Simulation summary

tetragonal BiBr₂O₂Sm (P4mm) | HSE06 (remark: 4f levels left out) | computed band gap with spin-orbit coupling 2.82 eV | computed least direct gap with spin-orbit coupling 3.17 eV
trigonal K₃O₈PuV₂ (P3̄m1) | r2SCAN | computed band gap with spin-orbit coupling 0.12 eV
Ba₁.₁₂₅Sr₁.₈₇₅GeO (Pnma), random mixed crystal | HSE06 | computed band gap with spin-orbit coupling 0.58 eV | computed gap bowing 0.28 eV
Cu6SnWS8 (F-43m) | GW (G0W0 from r²SCAN) | computed band gap with spin-orbit coupling 1.53 eV